First-principles data

When orthorhombic barium dichloride (space group #62) is calculated with PBE0@PBE, the calculated bandgap energy is 7.1 eV.
When a (001) film of titanium monosilicide (with a thickness of about 10 Å) is calculated with LDA, the work function Φ is 4.3 eV.
We ran PBE on the (001) surface of MnP-type NiSi (space group Pnma) (14.1 Å film) and found that its specific surface energy is 1.9 J/m².
We ran PBE on orthorhombic PdCoGe2(100) (space group #31) (5.1 Å slab) and found that its work function Φ is 4.5 eV.